Simulation summary

Calculations on hexagonal Rb2Ag2SeTe in P-6m2, #187 ((10-10) in-plane biaxial strain of -3%, no out-of-plane cell relaxation) with r²SCAN yield a lowest Γ-point phonon frequency excluding acoustic modes (imaginary reported as negative) of 43.97 cm^-1.
With G0W0+BSE, we obtain for Rh2O3(II)-type gallium oxide (uniaxial strain ∥ [001]: +2%) a refractive index at λ = 589 nm from the Bethe–Salpeter equation of 2.042. Measurements on unstrained Ga2O3 (β, C2/m) find a refractive index of 1.9 (approximate, near infrared).
With GGA-PBEsol, we obtain for tetragonal MgZnO2 in I41/amd, #141 (uniaxial strain ∥ [001]: -0.8%) (remark: without LO-TO splitting) a highest optical phonon frequency at Γ of 507 cm^-1.
With r²SCAN, we obtain for hexagonal TiPtSi in P-62m, #189 a heat of formation of -1.03 eV atom⁻¹.